Computed values

We ran HSE06 on r²SCAN geometries on an ordered alloy formed by replacing 1 out of every 8 P atoms with Bi in InP [F-43m] (In8P7Bi (F-43m), uncharged cell, pure shear stress on (111) along [11-2], other stresses zero) (remark: on a coarse k-mesh that may miss the band edges) and found that its band gap at the r2SCAN peak stress (highest occupied to lowest unoccupied level, zero if the solute adds carriers) is 0.14 eV.

When cleavage fracture on (0001) planes in Bi2Se3 [R-3m] (tetradymite structure, cleavage between planes spaced 2.80 Å, Se termination on each face) is calculated with r²SCAN+rVV10 (remark: on a k-mesh that may miss the band edges), the calculated band gap at a rigid opening of 1.4 Å is 0.78 eV, the calculated band gap at a rigid opening of 1.9 Å is 0.79 eV, the calculated band gap at a rigid opening of 2.6 Å is 0.80 eV and the calculated band gap at a rigid opening of 3.6 Å is 0.80 eV.

When ZnS [P63mc] (wurtzite phase, under pure shear stress on the (0001) plane in the [1-100] direction) is calculated with HSE06 on r²SCAN geometries (remark: on a coarse k-mesh that may miss the band edges), the Eg at σ_max(r2SCAN) is 2.68 eV.

We ran r2SCAN on BAs [F-43m] (under (001)[110] shear, all other stress components relaxed) (remark: on a k-mesh that may miss the band edges) and found that its calculated band gap at 0% shear strain is 1.37 eV, its calculated band gap at 1.4% shear strain is 1.30 eV, its calculated band gap at 3.5% shear strain is 1.17 eV, its calculated band gap at 7% shear strain is 0.86 eV, its calculated band gap at 10.5% shear strain is 0.51 eV and its calculated band gap at 14% shear strain is 0.21 eV.